D022 TiAl3 (I4/mmm), -2.4% uniaxial strain along [110]
functional: r²SCAN
N(E) within ~0.2 eV of E$_{F}$: 0.380 states/eV per atom
mean magnitude of the group velocity on the Fermi surface: 5.231 10⁵ m/s
E$_{strain}$: 8.613 meV/atom
tension-positive uniaxial stress: -7.504 GPa